Calculated properties

Crystal, Space group, Case, Theory, Remark, Result
ferroelectric orthorhombic hafnium oxide, -, "V_O defect, on the O site with 4 Hf neighbours at a mean 2.18 Å, net spin 1 μB at charge +1 and 0 μB at charge 0, in a metastable form at charge +1", hybrid DFT (HSE06), such values missed their lab check, "relaxation energy (charge +1, from the geometry of charge 0) 1.04 eV; Huang Rhys factor (charge +1, from the geometry of charge 0) 34; effective phonon energy (charge +1, along the +1/0 configuration coordinate) 24 meV; relaxation energy (charge 0, from the geometry of charge +1) 1.02 eV; Huang Rhys factor (charge 0, from the geometry of charge +1) 33; effective phonon energy (charge 0, along the +1/0 configuration coordinate) 25 meV"
beta-Si3N4, P63/m, "interstitial Si, net spin 0 μB at charge 0 and 1 μB at charge -1", HISS, the spin is unsure; a lower electronic state was found; such values missed their lab check, "relaxation energy (charge 0, from the geometry of charge -1) 1.32 eV; relaxation energy (charge -1, from the geometry of charge 0) 1.64 eV"